DFT results

We ran PBEsol on BiAgK2Rb3Sb (R3m) and found that its effective mass of electrons is 0.14 mₑ.

When IrSrO6I (P312) is calculated with PBEsol, the effective mass of electrons is 1.31 mₑ.

We ran PBEsol on Cs2N3Br (P4/mbm) and found that its effective mass of electrons is 0.69 mₑ.

We ran r2SCAN+rVV10 on Co2P2SeS (P21) (remark: doubtful) and found that its effective mass of electrons is 3.57 mₑ.

We ran HSE06 on LiTaSe2 (P-6m2) and found that its effective mass of electrons is 0.53 mₑ.

When Al2Zn2Se3Te2 (P-3m1) is calculated with rVV10, the effective mass of electrons is 0.29 mₑ.

We ran r2SCAN on ScTaO4 (scandium tantalate) (Cmmm) (remark: doubtful) and found that its effective mass of electrons is 0.87 mₑ.

When ZrHfPb2O6 (P1) is calculated with MS0, the effective mass of electrons is 0.35 mₑ.